Calculated properties

CCCCO adsorbed on Ru(10-11) | rev-vdW-DF2 | closest C(ads)–Ru(surf) contact: 2.06 Å | maximum C-C bond length within the adsorbate: 1.45 Å | C–O bond length in the adsorbate: 1.21 Å